## C6H14N4O8S2 (space group Cc)
r2SCAN+rVV10 results
energy separation ΔE to the next valence band: 0.01 eV